AlBN2, two-dimensional (2D) nanosheet | PBE | calculated energy band gap 3.38 eV